Simulation summary

YLu3Ni4Sb4 (P-43m) by PBEsol => bulk elastic modulus 106 GPa
trigonal BaLaNi2Bi2 (P-3m1) by revTPSS => density of states within about 0.2 eV of the Fermi energy 0.769 states/eV per atom